Computed values

According to r²SCAN, Pd4S [P-421c] has a London magnetic penetration depth of the defect-free crystal (r2SCAN plus any SOC correction) of 86 nm, a clean-limit coherence length (r2SCAN, with any SOC correction) of 2880 nm, a λ⟨ω²⟩ (r2SCAN, with any SOC correction) of 107 meV² and an Allen-Dynes logarithmic average frequency ωln (r2SCAN, any SOC correction included) of 13.3 meV.
At the r²SCAN level, Nb3Se2 [I4/mmm] shows a London magnetic penetration depth of the defect-free crystal (r2SCAN plus any SOC correction) of 57 nm, a clean-limit coherence length (r2SCAN, with any SOC correction) of 1806 nm, a λ⟨ω²⟩ (r2SCAN, with any SOC correction) of 156 meV² and an Allen-Dynes logarithmic average frequency ωln (r2SCAN, any SOC correction included) of 17.3 meV.